Calculated properties

formula  system  method  remark  ⁷¹Ga quadrupolar coupling constant C_Q [MHz]  EFG tensor asymmetry
InGaZnO4 (amorphous, low density, 5.53 g/cm³)  Ga atom (bonded to 4 O at 1.82 to 1.94 Å), defect-free, melt-quenched sample 2  r²SCAN  such values missed their lab check; a learned potential made the glass  17.7  0.56